Computed values

With LDA, we obtain for Ge substituting for S (site 3 of 3) in Ta2PdS6 (C2/m) (1 in 18) a density of states within about 0.4 eV of the Fermi level of 0.228 states/eV per atom.
Calculations on Ag incorporated on the Ni sublattice (Ag<sub>Ni</sub>) (next to 4 Fe, 4 Ni and 4 Zn) in Zn<sub>3</sub>Ni<sub>4</sub>Fe (P4/mmm) (doped with 25% silver) with GGA-PBEsol yield a density of states within about 0.4 eV of the Fermi level of 0.529 states/eV per atom, a spin polarisation near the Fermi level of -31.69 %, a net spin moment of the cell of 3.029 μB and a largest spin moment on one atom of 2.713 μB.
Calculations on a neutral Cu vacancy in YCu6O8Cl (Fm-3m) (32-atom cell) with GGA-PBEsol yield a density of states within about 0.4 eV of the Fermi level of 0.461 states/eV per atom.
With HSE, we obtain for Al<sub>2</sub>Rh<sub>3</sub>W (P4/mmm) a density of states within about 0.4 eV of the Fermi level of 0.222 states/eV per atom.
Calculations on Br incorporated on the S sublattice (Br<sub>S</sub>) in lautite (CuAsS) (1-in-8 replacement) with HSE yield a density of states within about 0.4 eV of the Fermi level of 0.112 states/eV per atom.
With r2SCAN+rVV10, we obtain for Si incorporated on the Ga sublattice (Si<sub>Ga</sub>) (6-fold site) in Ga<sub>3</sub>NiSr (I4mm) (doped with 16.7% silicon) a density of states within about 0.4 eV of the Fermi level of 0.435 states/eV per atom.
With MS-PBEl, we obtain for La5FeAg2 (Pbam) a density of states within about 0.4 eV of the Fermi level of 1.094 states/eV per atom.
With HSE12, we obtain for InPd<sub>3</sub>Mg<sub>4</sub> (P4/mmm) a density of states within about 0.4 eV of the Fermi level of 0.281 states/eV per atom.
With r2SCAN+D3(BJ)-ATM, we obtain for Cu<sub>9</sub>Pd<sub>2</sub>Rh (P4/mmm) a density of states within about 0.4 eV of the Fermi level of 0.545 states/eV per atom.
Calculations on Cu<sub>7</sub>Ag<sub>2</sub> (C2/m) with r2SCAN+rVV10 yield a density of states within about 0.4 eV of the Fermi level of 0.285 states/eV per atom.
With r²SCAN, we obtain for Cu incorporated on the Al sublattice (Cu<sub>Al</sub>) in AlCo<sub>2</sub>Ta (Fm-3m) (1-in-8 replacement) a density of states within about 0.4 eV of the Fermi level of 0.314 states/eV per atom, a spin polarisation near the Fermi level of 73.21 %, a net spin moment of the cell of 14 μB and a largest spin moment on one atom of 1.098 μB.
With r²SCAN, we obtain for Mn incorporated on the Ti sublattice (Mn<sub>Ti</sub>) (site 3 of 4) in Ti<sub>2</sub>WC<sub>2</sub>Si (P3m1) (1-in-16 replacement) (remark: doubtful: the cells may differ in a second way, such as a distortion that only some of them made, so their differences needn't come from the stated change) a density of states within about 0.4 eV of the Fermi level of 0.388 states/eV per atom.
Calculations on a neutral Ti-site vacancy (V<sub>Ti</sub>) (13-fold site) in Al<sub>2</sub>Ti<sub>6</sub>P (P-62m) (54-atom host supercell) with MS0 yield a density of states within about 0.4 eV of the Fermi level of 0.865 states/eV per atom.
Calculations on Ta incorporated on the Hf sublattice (Ta<sub>Hf</sub>) in VHf<sub>3</sub>C<sub>4</sub> (Pm-3m) (1-in-12 replacement) with r²SCAN yield a density of states within about 0.4 eV of the Fermi level of 0.310 states/eV per atom.
Calculations on L12 Co<sub>3</sub>Ta with r2SCAN+rVV10 yield a density of states within about 0.4 eV of the Fermi level of 0.806 states/eV per atom.
Calculations on Y5Bi4S (I4/m) with LDA yield a density of states within about 0.4 eV of the Fermi level of 0.284 states/eV per atom.
Calculations on As incorporated on the Se sublattice (As<sub>Se</sub>) (site 1 of 5) in W<sub>3</sub>TaSe<sub>5</sub>Te<sub>3</sub> (P3m1) (1-in-15 replacement) with r²SCAN yield a density of states within about 0.4 eV of the Fermi level of 0.334 states/eV per atom.
Calculations on O incorporated on the C sublattice (O<sub>C</sub>) in NbAlCN (P3m1) (1-in-9 replacement) with HSE yield a density of states within about 0.4 eV of the Fermi level of 0.297 states/eV per atom.
Calculations on Fe incorporated on the Cu sublattice (Fe<sub>Cu</sub>) (next to 2 Cu) in Cu<sub>3</sub>NiLa<sub>3</sub> (P-1) (1-in-12 replacement) with r2SCAN+SOC yield a density of states within about 0.4 eV of the Fermi level of 0.728 states/eV per atom.
With HISS, we obtain for Ni<sub>4</sub>Ti<sub>7</sub>Sc (Imma) (middle dopant pair) a density of states within about 0.4 eV of the Fermi level of 0.524 states/eV per atom.
Calculations on Zn incorporated on the Pt sublattice (Zn<sub>Pt</sub>) in Pd<sub>3</sub>PtSr<sub>2</sub> (R-3m) (1-in-4 replacement) with r2SCAN+rVV10 yield a density of states within about 0.4 eV of the Fermi level of 0.414 states/eV per atom.
Calculations on neutral N at an interstitial site (N<sub>i</sub>) in Al<sub>5</sub>PdY (P4/mmm) (28-atom host supercell) with r²SCAN yield a density of states within about 0.4 eV of the Fermi level of 0.268 states/eV per atom.
Calculations on vanadium on a lattice site in rhodium (doped with 12.5% vanadium) with LDA yield a density of states within about 0.4 eV of the Fermi level of 1.028 states/eV per atom.
With r2SCAN+SOC, we obtain for a neutral Nb-site vacancy (V<sub>Nb</sub>) (site 1 of 3) in Nb<sub>3</sub>TaC<sub>2</sub> (Pmn2<sub>1</sub>) (24-atom host supercell) a density of states within about 0.4 eV of the Fermi level of 0.470 states/eV per atom.